| formula | case | method | remark | result |
|---|---|---|---|---|
| polar orthorhombic (Pca21) Hf0.5Zr0.5O2 with La on 6.25% of the cation sites, Ti on 3.12% of the cation sites and compensating vacancies on 1.56% of the O sites | stress-free, one quasi-random Zr15Hf14La2TiO63 cell, uniform polarization reversal with oxygen crossing the cation planes, through Pbcm | r2SCAN+rVV10 | this method missed its lab check; real films switch at far lower fields | intrinsic coercive field from max. dE/dP along the path, forward switching 14.5 MV/cm; intrinsic coercive field from the maximum slope of the switching path, backward 14.8 MV/cm |
| pristine (110) facet of W | ordered monolayer of the phosphonic acid C6H7O3P (R-PO(OH)2 → RPO3* + H2, R = phenyl) | optB88-vdW on rev-vdW-DF2 geometries | not checked against measurements; a small difference, which magnifies errors | reaction energy per additional molecule as coverage goes from 3.54 to 4.04 nm⁻² (negative if favourable) -5.0 eV; reaction energy per additional molecule as coverage goes from 4.04 to 4.72 nm⁻² (negative if favourable) -4.1 eV |
| formation of the Ir(O)H2⁺/O⁻ ion pair in electron collisions with free IrO2H2 molecules | - | r2SCAN-D4//ωB97X-D3(BJ) | not checked against measurements | 0 K thermochemical threshold energy 12.75 eV |
| gaseous InMe3(SMe2) | name: (dimethyl sulfide)trimethylindium | ωB97M-V//ωB97X-D3(BJ) | not checked against measurements; the ion is at best metastable | vertical detachment energy of the anion (weakly bound fragments) 1.13 eV |